First-principles data

Zn<sub>2</sub>WCu<sub>12</sub> (No. 12) by r²SCAN -> average bond length from W to its 12 closest atoms 2.618 Å, average bond length from Zn to its 12 closest atoms 2.617 Å